DFT results

With PBEsol, we obtain for interstitial silicon in NiSi2 (Fm-3m) (remark: the same calculation in r2SCAN missed its lab check on diffusion in compounds; its lowest form is Si on Ni's site plus Ni interstitial) a migration barrier of 0.65 eV and a diffusion barrier with the lowest metastable state along the pathway as the energy zero of 0.50 eV.

With transition-state theory on optB88-vdW//r2SCAN+rVV10, we obtain for (cyclopentadienyl)tris(dimethylamido)hafnium adsorbed on a full inhibitor layer of 2,2,6,6-tetramethyl-3,5-heptanedione (enol) (bound by Hthd + NH2* → C11H19O2* + NH3; 1.7 per nm²), less one molecule per cell, on a-Si3N4 with 4.3 NH2/nm² and 4.3 NH/nm² (simulation cell cross-section 1.16 nm²) (remark: not checked against measurements; one patch of a glass that a learned potential made; the reference layer relaxed to a lower form; the slab has a lower form; with estimated vibrations) an Arrhenius parameter Ea of molecular desorption at 250 °C of 1.10 eV, a decadic logarithm of the molecular desorption rate constant in s⁻¹ at 150 °C of 6.0, a decadic logarithm of the molecular desorption rate constant in s⁻¹ at 250 °C of 8.5 and a decadic logarithm of the molecular desorption rate constant in s⁻¹ at 350 °C of 10.2.

With r2SCAN-D4//ωB97X-D3(BJ), we obtain for gaseous Nb(NH2)2⁺ (triplet, cation of: diamidoniobium) (remark: the singlet is spin-contaminated, so the true gap is probably about twice this) a singlet–triplet splitting ΔEST (singlet minus triplet, no ZPE) of 0.30 eV.

Calculations on the gas-phase reaction Zn(CF3)2 → Zn(CF3) + CF3 with a collision-limit estimate on ωB97M-V//PBE0-D3(BJ) (remark: not checked against measurements) yield a log10 of an upper bound on the high-pressure rate constant in s⁻¹ at 200 °C of -13.9, a log10 of an upper bound on the high-pressure rate constant in s⁻¹ at 300 °C of -8.1 and a log10 of an upper bound on the high-pressure rate constant in s⁻¹ at 400 °C of -4.1.

Calculations on the reaction cyclo[C(CH2CH3)CH2CH2CH2CH2]* → cyclo[C(CH2CH3)CH2CH2CH2CH]* + H* on Ni-terminated δ-Ni2Si(100) (axes b < a < c) with harmonic transition-state theory on optB88-vdW//rev-vdW-DF2 (remark: the same calculation in rev-vdW-DF2 missed its lab check on barriers) yield a log10 of the forward rate constant in s⁻¹ at 200 °C of 12.9, a log10 of the forward rate constant in s⁻¹ at 300 °C of 12.9, a log10 of the forward rate constant in s⁻¹ at 400 °C of 13.0 and a lg(k_rev/s⁻¹) at 300 °C, site-normalised, unit coverages of 8.5.

Calculations on the dissociative attachment of a free electron to CF3CH2OH (gas phase, products CF2CH2OH⁻ and F) (parent molecule: 2,2,2-trifluoroethanol) with r2SCAN-D4//ωB97X-D3(BJ) (remark: not checked against measurements) yield a thermochemical threshold Eth(0 K) of 4.29 eV.

Calculations on pseudomorphic rhodium on silver (110) with rev-vdW-DF2 (remark: the same calculation in r2SCAN+rVV10 missed its lab check on wetting) yield an energy cost per film atom of growing monolayer 1 from strain-free bulk metal (negative when wetting is favoured) of 1.55 eV, an energy cost per atom of growing monolayer 2 from strain-free bulk metal of 0.09 eV, an energy cost per atom of growing monolayer 3 from strain-free bulk metal of 0.41 eV, a change in surface energy on adding the first monolayer, relative to the bulk metal of 2.08 J/m2, an adsorption energy per atom of the first monolayer, free-atom reference (positive = exothermic) of 4.56 eV and a first-monolayer subsurface energy relative to the surface overlayer, per atom (negative if burial is favoured) of -0.56 eV.

With r2SCAN, we obtain for an O atom (bonded to 2 In and 2 Zn; 3.25 Å from the defect) at an O vacancy (charge 0; the missing O was bonded to 3 In and 1 Zn; nearest metals Zn at 1.6 Å, In at 2.0 Å, In at 2.2 Å, In at 2.4 Å and In at 3.6 Å) in amorphous multicomponent oxide with In, Ga and Zn cations in a mole ratio of 5:1:3 (remark: such values missed their lab check; a learned potential made the glass; it may ionize in a larger cell) an oxygen-17 quadrupolar coupling C_Q of 2.69 MHz and an asymmetry ηQ of the quadrupole coupling tensor of 0.87.

Calculations on a 6-atom Cu cluster on α-cristobalite SiO2(101) at 4.9 Cl nm⁻² (no chemical reaction with the support) with HSE06+D3(BJ)//r2SCAN+rVV10 (remark: the same calculation in r2SCAN+rVV10 missed its lab check; the flat form isn't level) yield an energy of the heaped or upright form less the flat-lying form of -0.39 eV.

With RPBE, we obtain for BN (F-43m) (tensile loading in the [100] direction, uniaxial stress state) (remark: not checked against measurements; in r2SCAN an instability sets in before the peak) a nominal tensile strain at the stress maximum of 42.5 %.

With r2SCAN+rVV10//rev-vdW-DF2, we obtain for Co(SiF3)(CO)4 in solid form (molecular crystal, space group Cmce, 4 formula units per primitive cell) (remark: the same calculation in rev-vdW-DF2 missed its lab check on differences between like compounds; melting and decomposition are ignored) a log10 of the -75 °C saturation vapor pressure in Pa of -3.2, a log10 of the -25 °C saturation vapor pressure in Pa of 0.5, a log10 of the 25 °C saturation vapor pressure in Pa of 3.0 and a T_sub at a vapor pressure of 1 Torr of 279 K.

Calculations on a substitutional ruthenium impurity at the aluminum site in corundum (Al2O3) (defects of charge -1 at 1×10²⁰ cm⁻³, no scattering by free electrons or holes, mean over crystal directions) with HSE06 (partly with r2SCAN force constants) + T-matrix and Boltzmann transport (remark: the same calculation in r2SCAN missed its lab check on dopants that give free carriers; the defect's scattering is probably a little low) yield a phonon thermal conductivity kph at 300 K for a Casimir length of 20 nm of 10.7 W/m-K, a phonon thermal conductivity kph at 300 K for a Casimir length of 100 nm of 16.5 W/m-K and a phonon thermal conductivity kph at 300 K for a Casimir length of 1000 nm of 23.8 W/m-K.

Calculations on an N atom (in C6H6N; bonded to H and C, and to Ga of the surface) of the adsorbed product of the step OH* + aniline → NHPh* + H2O on hydroxylated β-Ga2O3(010) at a terminal OH coverage of 5.8 nm⁻² and a bridging OH coverage of 5.8 nm⁻² (adsorption density 0.73 nm⁻²) with r2SCAN on r2SCAN+rVV10 geometries (remark: the product may have lower forms) yield an initial-state Bader charge of N (no core hole) of -1.41 e, a QTAIM charge of N in the presence of the core hole, including the hole's charge of -1.28 e and a core-hole-induced increase in the adsorbate's Bader electron count (overestimates CT) of 0.26.

With r2SCAN, we obtain for an O atom (bonded to 1 In, 1 Ga and 1 Zn; 2.78 Å from the defect) at interstitial H (charge -1; as a hydroxyl; nearest metals Zn at 2.3 Å, Ga at 2.3 Å, Zn at 2.6 Å, Zn at 2.7 Å and In at 2.7 Å) in amorphous multicomponent oxide with In, Ga and Zn cations in a mole ratio of 4:2:3 (remark: not checked against measurements; a learned potential made the glass; metals trap two of the electrons, and in HSE06 such forms are almost never as stable as charge +1; without the cell's charged background, about 0.2 eV higher per unit of positive charge; with the core hole its sign may differ) a ΔEB(O 1s, initial state) with respect to the pristine-film O average of 0.09 eV and an initial-state O 1s core-level binding energy shift relative to the same atom in the defect-free structure of -0.34 eV.

With ωB97M-V//PBE0-D3(BJ), we obtain for the gas-phase reaction Ru(C6H6)(cod) → Ru(cod) + C6H6 (cod: 1,5-cyclooctadiene) (remark: not checked against measurements; unsure, as CCSD(T) disagrees) an enthalpy of bond dissociation at 298 K of 248.2 kJ/mol, a ΔrG (298 K, 1 bar) of 195 kJ/mol, a ΔrG (500 K, 1 bar) of 157 kJ/mol and a ΔrG (700 K, 1 bar) of 121 kJ/mol.

With B2GP-PLYP-D3(BJ)//ωB97X-D3(BJ), we obtain for dissociative ionization of gas-phase CrOBr2 by electron impact to give CrOBr⁺ + Br + 2e⁻ (remark: not checked against measurements; spin-contaminated; a ground state's spin is unsure) a thermochemical threshold Eth(0 K) of 12.45 eV.